Relaxed structures from a DFT study of the reaction Ga(CH3)2* → GaCH3* + CH3(g) (desorption of a radical) at a surface Sb atom on otherwise clean GaSb(110)

They can include metastable forms and reference structures, such as a clean host or a free molecule. Learned potentials proposed many of the starting structures, and made any amorphous part.

A slab (C3Ga31H21Sb30), relaxed in r2SCAN+rVV10 with the first 24 atoms held:
85
Lattice="12.9505 0 0 0 12.2098 0 0 0 27.5" pbc="T T F"
H 2.158 3.586 6
H 6.475 3.586 6
H 10.792 3.586 6
H 2.158 9.691 6
H 6.475 9.691 6
H 10.792 9.691 6
H 0 0.906 6.122
H 4.317 0.906 6.122
H 8.634 0.906 6.122
H 0 7.011 6.122
H 4.317 7.011 6.122
H 8.634 7.011 6.122
Ga 0 0 7.404
Ga 4.317 0 7.404
Ga 8.634 0 7.404
Sb 2.158 4.579 7.404
Sb 6.475 4.579 7.404
Sb 10.792 4.579 7.404
Ga 0 6.105 7.404
Ga 4.317 6.105 7.404
Ga 8.634 6.105 7.404
Sb 2.158 10.684 7.404
Sb 6.475 10.684 7.404
Sb 10.792 10.684 7.404
Ga 2.159 2.965 9.503
Ga 6.475 2.975 9.52
Ga 10.791 2.972 9.521
Ga 2.166 9.076 9.52
Ga 6.471 9.075 9.516
Ga 10.789 9.076 9.516
Sb -0.001 1.443 9.575
Sb 4.318 1.444 9.575
Sb 8.632 1.447 9.574
Sb 4.318 7.545 9.586
Sb 0.001 7.557 9.574
Sb 8.632 7.552 9.575
Sb 2.166 4.503 11.661
Sb 6.473 4.486 11.703
Sb 10.787 4.489 11.707
Ga 4.329 6.033 11.74
Ga 8.626 6.022 11.713
Ga 12.945 6.019 11.705
Sb 2.162 10.564 11.723
Sb 6.478 10.573 11.708
Sb 10.784 10.575 11.708
Ga 0 12.094 11.692
Ga 4.32 12.102 11.696
Ga 8.63 12.115 11.701
Sb 4.349 1.467 13.826
Sb 8.615 1.475 13.834
Sb 12.944 1.465 13.817
Ga 2.172 2.964 13.81
Ga 10.781 2.998 13.916
Ga 6.48 3.057 13.949
Sb 4.331 7.486 13.93
Sb 0.008 7.575 13.858
Sb 8.616 7.566 13.869
Ga 6.434 9.092 13.929
Ga 10.782 9.098 13.934
Ga 2.217 9.078 13.953
Ga 12.807 5.576 15.533
Ga 4.328 11.689 15.523
Ga 8.636 11.691 15.514
Ga 12.947 11.684 15.506
Ga 8.582 5.561 15.553
Sb 2.212 4.5 15.988
Ga 4.494 6.015 16.143
Sb 10.725 4.24 16.298
Sb 6.465 4.251 16.305
Sb 2.157 10.414 16.277
Sb 6.485 10.398 16.272
Sb 10.793 10.398 16.274
H 4.537 1.718 17.347
H 12.546 1.654 17.28
Ga 2.054 2.383 17.528
C 4.278 7.082 17.792
H 3.361 7.671 17.76
H 5.127 7.76 17.905
C 0.315 1.693 18.102
C 3.774 1.662 18.127
H 3.672 0.633 18.478
H 0.416 0.705 18.556
H 4.245 6.413 18.655
H 12.84 2.376 18.843
H 4.14 2.275 18.956

A slab (C2Ga31H18Sb30, net moment 1 μB), relaxed in r2SCAN+rVV10 with the first 24 atoms held:
81
Lattice="12.9505 0 0 0 12.2098 0 0 0 27.5" pbc="T T F"
H 2.158 3.586 6
H 6.475 3.586 6
H 10.792 3.586 6
H 2.158 9.691 6
H 6.475 9.691 6
H 10.792 9.691 6
H 0 0.906 6.122
H 4.317 0.906 6.122
H 8.634 0.906 6.122
H 0 7.011 6.122
H 4.317 7.011 6.122
H 8.634 7.011 6.122
Ga 0 0 7.404
Ga 4.317 0 7.404
Ga 8.634 0 7.404
Sb 2.158 4.579 7.404
Sb 6.475 4.579 7.404
Sb 10.792 4.579 7.404
Ga 0 6.105 7.404
Ga 4.317 6.105 7.404
Ga 8.634 6.105 7.404
Sb 2.158 10.684 7.404
Sb 6.475 10.684 7.404
Sb 10.792 10.684 7.404
Ga 2.162 2.977 9.517
Ga 6.478 2.996 9.539
Ga 10.789 2.977 9.523
Ga 2.175 9.079 9.52
Ga 6.469 9.087 9.526
Ga 10.777 9.074 9.517
Sb 0 1.447 9.556
Sb 4.326 1.449 9.58
Sb 8.626 1.445 9.581
Sb 4.323 7.543 9.586
Sb 0.001 7.567 9.567
Sb 8.624 7.551 9.578
Ga 12.943 12.047 11.63
Sb 2.166 4.53 11.664
Sb 6.478 4.534 11.714
Sb 10.794 4.527 11.679
Ga 0.004 6.07 11.728
Sb 6.469 10.537 11.745
Sb 2.179 10.566 11.708
Sb 10.765 10.562 11.705
Ga 4.331 12.111 11.713
Ga 8.612 12.106 11.715
Ga 4.316 6.075 11.773
Ga 8.643 6.072 11.759
Sb 12.946 1.415 13.673
Sb 4.321 1.503 13.814
Sb 8.614 1.508 13.807
Ga 2.106 2.974 13.797
Ga 10.829 2.971 13.828
Ga 6.463 3.065 13.935
Sb 0.023 7.659 13.871
Sb 4.263 7.472 13.999
Sb 8.682 7.574 13.959
Ga 6.431 9.03 13.991
Ga 2.214 9.194 14.021
Ga 10.819 9.228 14.046
Ga 12.912 5.601 15.469
Ga 4.339 11.738 15.539
Ga 8.658 11.747 15.537
Ga 8.575 5.484 15.597
Ga 0.088 0.205 16.001
Sb 2.059 4.203 16.128
Sb 10.844 4.209 16.199
Ga 4.331 5.885 16.188
Sb 6.412 4.215 16.311
Sb 6.5 10.446 16.262
Sb 2.097 10.638 16.261
Sb 10.933 10.715 16.262
Ga 0.347 2.286 17.383
H 3.144 7.571 17.714
C 4.076 7.01 17.789
H 4.904 7.718 17.868
H 4.051 6.39 18.687
C 0.162 2.823 19.267
H 0.111 3.906 19.371
H 12.217 2.374 19.697
H 1.035 2.459 19.814

A slab (C2Ga31H18Sb30, net moment 1 μB), relaxed in r2SCAN+rVV10 with the first 24 atoms held:
81
Lattice="12.9505 0 0 0 12.2098 0 0 0 27.5" pbc="T T F"
H 2.158 3.586 6
H 6.475 3.586 6
H 10.792 3.586 6
H 2.158 9.691 6
H 6.475 9.691 6
H 10.792 9.691 6
H 0 0.906 6.122
H 4.317 0.906 6.122
H 8.634 0.906 6.122
H 0 7.011 6.122
H 4.317 7.011 6.122
H 8.634 7.011 6.122
Ga 0 0 7.404
Ga 4.317 0 7.404
Ga 8.634 0 7.404
Sb 2.158 4.579 7.404
Sb 6.475 4.579 7.404
Sb 10.792 4.579 7.404
Ga 0 6.105 7.404
Ga 4.317 6.105 7.404
Ga 8.634 6.105 7.404
Sb 2.158 10.684 7.404
Sb 6.475 10.684 7.404
Sb 10.792 10.684 7.404
Ga 2.165 2.969 9.51
Ga 6.475 2.993 9.534
Ga 10.792 2.972 9.519
Ga 2.174 9.072 9.514
Ga 6.467 9.079 9.521
Ga 10.775 9.058 9.498
Sb 0.002 1.443 9.564
Sb 4.329 1.444 9.583
Sb 8.626 1.446 9.578
Sb 4.32 7.543 9.588
Sb 8.62 7.548 9.58
Sb 0.002 7.563 9.569
Ga 0.004 12.031 11.626
Sb 2.172 4.514 11.665
Sb 6.471 4.53 11.712
Sb 10.794 4.519 11.685
Ga 0.012 6.047 11.715
Ga 8.642 6.055 11.75
Sb 6.469 10.529 11.747
Sb 2.186 10.554 11.713
Sb 10.766 10.562 11.676
Ga 4.331 12.102 11.711
Ga 8.609 12.095 11.698
Ga 4.316 6.069 11.77
Sb 12.922 1.389 13.689
Sb 4.313 1.477 13.831
Sb 8.597 1.518 13.782
Ga 2.101 2.952 13.792
Ga 10.824 2.966 13.831
Ga 6.44 3.061 13.92
Sb 0.058 7.637 13.862
Ga 10.83 9.143 13.95
Sb 4.275 7.461 14.009
Sb 8.672 7.545 13.968
Ga 6.437 9.024 13.987
Ga 2.238 9.191 14.019
Ga 12.914 5.596 15.472
Ga 8.558 11.779 15.512
Ga 8.582 5.456 15.612
Ga 4.344 11.723 15.562
Ga 0.289 0.256 16.049
Sb 10.968 10.884 15.982
Sb 2.077 4.218 16.114
Sb 10.861 4.193 16.213
Ga 4.377 5.875 16.195
Sb 6.425 4.172 16.319
Sb 6.491 10.405 16.298
Sb 2.139 10.557 16.322
Ga 0.412 2.359 17.398
C 4.111 6.97 17.816
H 3.176 7.529 17.752
H 4.936 7.679 17.912
H 4.088 6.33 18.699
C 0.162 2.859 19.283
H 0.064 3.937 19.399
H 12.226 2.368 19.687
H 1.037 2.523 19.845
